Simulation summary

| Formula | Space group | System | Method | Formation energy per atom [eV per atom] | expt. |
|---|---|---|---|---|---|
| NbW5B4 | Pmm2 | spin-restricted | DFT-r2SCAN | -0.38 | - |
| Mg(ClO4)2 | R-3 | - | r2SCAN+rVV10 | -0.59 | Mg(ClO4)2 (P21/c): formation enthalpy = -587 kJ/mol |
| Tl2CdBrCl3 | P21/m | - | DFT-PBE | -1.03 | - |
| Mn2VO6 | P42/mnm | - | DFT-r2SCAN | -2.23 | - |
| ThIr2Ge2 | I4/mmm | - | DFT-r2SCAN | -0.81 | - |
| Cs2V2HBr5 | Ama2 | - | r2SCAN+U | -1.39 | - |
| Eu4As2O | I4/mmm | - | r2SCAN+rVV10 | -1.90 | - |
| Zn3Al2Te6 | P1 | - | HSEsol | -0.56 | - |
| Na2LiSn | R-3m | - | DFT-r2SCAN | -0.22 | - |
| CsBiHf2O6 | Pmc21 | - | DFT-PBEsol | -2.65 | - |
| CeBe3Ta4O12 | P-1 | - | r2SCAN+U | -2.66 | - |
| Mn2CoPd4 | P2/m | - | DFT-r2SCAN | -0.31 | - |
| SrWO4 | Cmcm | - | DFT-r2SCAN | -2.81 | SrWO4 (I41/a): formation enthalpy = -2.879 eV/atom (298 K) |
| half-Heusler TaRuSb | - | - | DFT-r2SCAN | -0.47 | - |
| PbCr2S4 | Fd-3m | - | DFT-r2SCAN | -0.83 | - |
| hafnium tribromide (HfBr3) | P63/mcm | - | rVV10 | -1.26 | - |
| CaFeCrO4 | Imma | - | DFT-PBE | -1.96 | - |
| Sc6Ni5Al7 | P-6 | - | DFT-PBE | -0.62 | - |
| AcBi2NiReO9 | Pna21 | - | r2SCAN+U | -2.00 | - |
| Li2ZnCr2O8 | P-4 | - | DFT-PBE | -1.85 | - |
| Ba15Ni2P2 | Immm | - | DFT-r2SCAN | -0.22 | - |
| Pd4Se | P-421c | - | DFT-PBE | -0.15 | - |
| Ba2SrZrO5 | Imm2 | - | DFT-HSE06 | -2.98 | - |
| strontium tellurite (SrTeO3) | P213 | - | DFT-PBE | -1.92 | - |
| Al2O2ClF | Pmmn | - | r2SCAN+rVV10 | -3.08 | - |
| Sr3Sb4O13 | R3m | - | DFT-r2SCAN | -2.08 | - |
| Sc3Pt3AlSi2 | P-62m | - | DFT-r2SCAN | -1.24 | - |
| NaAg3O2 | Ibam | - | DFT-PBE | -0.48 | - |
| CaCu3Fe4O12 | Im-3 | - | DFT-r2SCAN | -1.46 | - |
| Li2Pd3O7 | P-1 | - | DFT-r2SCAN | -0.91 | - |
| Li5Mn4O10 | P1 | - | r2SCAN+U | -2.10 | - |
| YCdPb | P63mc | - | DFT-r2SCAN | -0.40 | - |